First-principles data

r²SCAN run on Pt₃Tl on Al₂O₃ (remark: a learned potential made the glass) finished: vacuum WF of the gate electrode with the dielectric removed = 4.463 eV, work of adhesion W_ad for rigid separation = 0.643 J m⁻²